zinc-blende aluminum arsenide, Mn_Al, minimum-energy configuration at every charge state
functional: r²SCAN
remark: not checked against measurements
relaxation volume ΔV_rel of the -1 charge state, Fermi energy at the valence band edge: 4.4 Å^3
relaxation volume in charge state -1 with the Fermi level at the conduction band minimum: 7.5 Å^3
sensitivity of the defect formation energy to biaxial tensile strain in the (001) plane, charge state -1, electron chemical potential at the VBM: -22 meV/%
first derivative of the defect formation energy with respect to tensile strain, [110] uniaxial stress, q = -1, Fermi level pinned at the top of the valence band: -11 meV/%

o-phase Hf₀.₅Zr₀.₅O₂(100) on an amorphous SiO₂ layer, Zr atom (bonded to 6 O at 2.09 to 2.29 Å; 2.1 Å from the defect's centre; 4.1 Å into the orthorhombic Hf0.5Zr0.5O2 from the interface) at an O vacancy (charge 0; 3.0 Å into the orthorhombic Hf0.5Zr0.5O2 from the interface) in a stack
functional: HSE06 ΔSCF
remark: atoms' shifts narrowly missed their lab check; one small model of the interface; the alloy is an ordered stand-in
chemical shift of the Zr 3d line relative to its mean in defect-free orthorhombic Hf₀.₅Zr₀.₅O₂: -0.62 eV

diamond cubic silicon [Fd3̄m], (Zn_Si + Fᵢ) complex, overall spin moment 2 μB when the defect charge is +1, 1 μB when it is 0
functional: HSE06
remark: the spin is unsure; from an extrapolated curve; such values missed their lab check
reorganization energy in charge state +1, from the optimized geometry of charge state 0: 0.15 eV
HR factor, q = +1, starting at the q = 0 geometry: 11

amorphous Ga-Zn oxide (Ga:Zn = 1:2), Zn atom (bonded to 4 O; 3.24 Å from the defect) at interstitial H (charge -1; as H on metal; nearest metals Zn at 1.6 Å, Zn at 2.0 Å, Zn at 2.7 Å, Zn at 2.9 Å and Zn at 3.0 Å)
functional: r²SCAN
remark: such values missed their lab check; a learned potential made the glass; usually not the lowest form at this charge; includes a lasting rearrangement of the glass
C_Q(⁶⁷Zn): 37.0 MHz
asymmetry parameter of the nuclear quadrupole interaction: 0.52

α-Al2O3 [R-3c], Y on Al's site next to a vacancy of Al, charge 0, spin 1/2, about C1 symmetry, nucleus: Al with 6 O at 1.86 to 1.94 Å, 1.89 Å from the atom with the most spin
functional: HSE06
remark: a lower, rearranged state exists; the isotropic part lacks core polarization
²⁷Al isotropic hyperfine coupling constant: -19.1 MHz
axial part b of the aluminum-27 hyperfine interaction (A∥ = A_iso + 2b): 1.12 MHz

rutile SnO2 [P42/mnm], Os on Sn's site, net spin 3 μB at charge +1 and 2 μB at charge 0
functional: DD-r2SCAN
remark: such barriers missed their lab check, and real ones can be far lower
classical electron capture barrier at charge +1 from the configuration coordinate diagram: 0.11 eV
Marcus barrier for conduction-band electron capture by the +1 charge state: 0.11 eV
classical thermal barrier for hole capture from the 1D configuration-coordinate model, starting charge state 0: 1.37 eV
hole capture barrier from Marcus theory (initial charge state 0): 1.31 eV

amorphous Ga-Zn-O with Ga:Zn = 1:5, O atom (bonded to 1 Ga and 3 Zn; 3.58 Å from the defect) at interstitial H (charge -1; as a hydroxyl; nearest metals Zn at 2.3 Å, Zn at 2.4 Å, Zn at 2.5 Å, Ga at 2.5 Å and Zn at 2.7 Å)
functional: LAK on r2SCAN geometries
remark: such values missed their lab check; a learned potential made the glass; metals trap two of the electrons, and in HSE06 such forms are almost never as stable as charge +1; includes a lasting rearrangement of the glass
¹⁷O QCC (C_Q): 3.43 MHz

m-zirconium oxide, (Ge_Zr + Y_Zr) complex, minimum-energy configuration at every charge state
functional: HSE06
remark: not checked against measurements
relaxation volume ΔV_rel of the -1 charge state, Fermi energy at the valence band edge: 2.2 Å^3
relaxation volume in charge state -1 with the Fermi level at the conduction band minimum: 2.8 Å^3
sensitivity of the defect formation energy to biaxial tensile strain in the (001) plane, charge state -1, electron chemical potential at the VBM: 35 meV/%
first derivative of the defect formation energy with respect to tensile strain, [100] uniaxial stress, q = -1, Fermi level pinned at the top of the valence band: -43 meV/%

SiClI₂_ads → SiI₂_ads + Cl_ads on silicon-terminated Mo₅Si₃(110)
functional: optB88-vdW//rev-vdW-DF2
remark: the same calculation in rev-vdW-DF2 missed its lab check
activation barrier relative to the adsorbed reactant: 0.49 eV

bare non-crystalline InGaZnO₄, one impact of a neutral 25 eV H atom, θi = 0°, aimed at a spot 0.1 Å from the highest-lying In atom, trajectory line 1.69 Å from O lying at the top and 0.10 Å from In lying 1.2 Å below the top, T = 0 K, depth counted down from the host's highest atom, negative above it
functional: r2SCAN molecular dynamics
remark: the pseudopotentials make the closest collision's repulsion too high; one trajectory, not a mean; a learned potential made the glass
instantaneous slab kinetic energy (t = 0.1 fs): 0.00 eV
instantaneous slab kinetic energy (t = 1 fs): 0.00 eV
instantaneous slab kinetic energy (t = 1.9 fs): 0.00 eV
instantaneous slab kinetic energy (t = 2.9 fs): 0.00 eV
instantaneous slab kinetic energy (t = 3.8 fs): 0.02 eV
instantaneous slab kinetic energy (t = 4.4 fs): 0.21 eV

V_O defect in amorphous In₂O₃
functional: HSE06 (relaxed in HSE06)
remark: a learned potential made the glass; not checked against measurements; the RPA puts such levels lower in energy; some of its traps are shallow in r2SCAN, and may ionise in a larger cell
σ over samples of E(+2/0), each charge state at its most stable site: 0.14 eV

c-boron nitride, Mg_B, charge +1, spin 1, about C3v symmetry, nucleus: N with 4 B at 1.55 to 1.57 Å, 2.37 Å from the atom with the most spin, mean of 6 alike
functional: HSE06
remark: probably depends on the cell's size
atomic p spin population ρp (PAW sphere): 0.048 electrons